* a-In–Ga–Zn–O with cation ratio In:Ga:Zn = 4:2:3, O atom (bonded to 2 In and 1 Ga; 2.24 Å from the defect) at interstitial H (charge -1; as H on metal; nearest metals In at 1.8 Å, In at 2.0 Å, Ga at 2.1 Å, In at 2.6 Å and In at 3.5 Å): r2SCAN (remark: not checked against measurements; a learned potential made the glass; usually not the lowest form at this charge; without the cell's charged background, about 0.2 eV higher per unit of positive charge; with the core hole its sign may differ) initial-state O 1s core-level shift (CLS) from the mean O binding energy in the defect-free film -0.08 eV, initial-state contribution to the O 1s binding energy shift, referenced to the same atom with no defect present -0.23 eV
* vapor-phase elimination of atomic Cl from GeCl2(C2H4) to give GeCl(C2H4): r2SCAN-D4//ωB97X-D3(BJ) (remark: not checked against measurements) bond dissociation energy at 0 K 3.50 eV
* Mo self-diffusion along the Σ5 (001) twist grain boundary in bcc Mo: r2SCAN (remark: this method missed its lab check) Q = E_f + E_m along [310] (E_f = 0 if no defect must form) 1.89 eV, Q = E_f + E_m along [-130] (E_f = 0 if no defect must form) 1.89 eV, minimum activation energy over directions, referenced to bulk diffusion -2.52 eV
* elementary step CH3CH2CH2CH3* + * → CH3CH2CH2CH2* + H* on Pt(111): harmonic transition-state theory on rev-vdW-DF2 (remark: this method missed its lab check on barriers) 200 °C forward rate constant, log10(k/s⁻¹) 6.2, 300 °C forward rate constant, log10(k/s⁻¹) 7.3, 400 °C forward rate constant, log10(k/s⁻¹) 8.0, log10 k_b (s⁻¹ per site, unit coverages) at 300 °C 6.2, log10 of the reaction probability per incident gas molecule at 300 °C -3.5
* reaction of adsorbed N(CH3)2 with adsorbed NH3 to form adsorbed HN(CH3)2 and NH2 on W(110): RPBE//rev-vdW-DF2 E_act vs. separately adsorbed reactants 0.70 eV
* rock-salt TaC (Fm-3m, #225), O(i) defect, in the energetically most favorable arrangement on its migration route: RPBE (remark: not checked against measurements) relaxation volume ΔV_rel 11.6 Å^3
* hydroxylated monoclinic ZrO2 (-111) facet with 4.5 μ-OH groups per nm², O atom (in C2H7NOZr; bonded to H and Zr) of the adsorbed product of the step (O)2Zr(NMe2)2* + H2O → (O)2Zr(NMe2)(OH)* + HNMe2 (earlier: Zr(NMe2)4 binds at O-H and loses NMe2 as HNMe2, then the grafted group loses NMe2 as HNMe2 to another O-H), at a coverage of 0.75/nm²: r2SCAN ΔSCF on r2SCAN+rVV10 geometries (remark: not checked against measurements; the product may have lower forms) O 1s XPS peak shift in binding energy, referenced to O with 2 bonded H neighbours in H2O vapour -3.81 eV, initial-state contribution to the O 1s core-level shift relative to O bonded to 2 H in gas-phase H2O -0.78 eV, final-state relaxation contribution to the O 1s chemical shift from oxygen bonded to 2 hydrogen atoms in the free H2O molecule -3.03 eV
* Al/Ir-terminated IrAl(110) with one Al atom 4.4 Å below the surface replaced by Br: BEEF-vdW on rescaled rev-vdW-DF2 geometries (remark: the same calculation in rev-vdW-DF2 missed its lab check on pure metals) E_f(Br_Al) vs. HBr(g) − 0.5 H2(g) and solid Al 7.28 eV
* amorphous In-Ga-Zn oxide (In:Ga:Zn = 2:1:2), O atom (bonded to 2 In and 2 Zn; 3.92 Å from the defect) at an O vacancy holding one H (charge -1; as H on metal; the missing O was bonded to 2 Ga and 1 Zn; nearest metals Zn at 1.7 Å, Ga at 1.8 Å, Ga at 2.6 Å, Zn at 2.9 Å and In at 3.2 Å): r2SCAN (remark: such values missed their lab check; a learned potential made the glass; it may ionize in a larger cell; metals trap two of the electrons, and in HSE06 such forms are almost never as stable as charge +1; includes a lasting rearrangement of the glass) C_Q (e²qQ/h) of ¹⁷O 2.32 MHz, EFG asymmetry parameter η 0.75
* LaCuSi (P63/mmc), r2SCAN structure: r2SCAN + Boltzmann transport with a constant mean free path (remark: this method missed its lab check; the mean Hall coefficient's sign depends on the scattering that is assumed; so anisotropic that a polycrystal's value can lie far from the mean) weak-field ordinary Hall coefficient at 295 K with the magnetic field along the a axis -14.1 ×10⁻¹⁰ m³/C, R_H (ordinary, B → 0, B ∥ c, T = 295 K, negative if electron-like) -2.90 ×10⁻¹⁰ m³/C, low-field ordinary Hall constant at 295 K, averaged over field directions (positive if hole-like) -10.4 ×10⁻¹⁰ m³/C
* rupture of the silicon–carbon bond of the low-k organosilicate model compound Si(OSiH3)3-CH3 by H3PO4 in an aqueous medium, explicit solvation by 3 further H2O, 1 mol dm⁻³ etchant, associative mechanism as an alternative to the lowest route found: LC-ωPBE-D3(BJ)/SMD//B3LYP-D4 (remark: this method missed its lab check) Gibbs free energy barrier at 25 °C (largest rise from the reactants or any preceding minimum) 192.6 kJ mol⁻¹
* gaseous AlH2Cl, name: chlorodihydridoaluminium: ωB97X-D3(BJ) Hirshfeld partial charge on aluminum 0.52 e, Hirshfeld charge q(H) per atom -0.15 e, Hirshfeld partial charge on chlorine -0.22 e